According to isotropic Eliashberg theory in PBEsol, Al4ScCa [R-3m] has a superconducting temperature by isotropic Eliashberg theory of 0.0 K.
According to isotropic Eliashberg theory in PBEsol, PtSbSe [P213] has a superconducting temperature by isotropic Eliashberg theory of 0.6 K.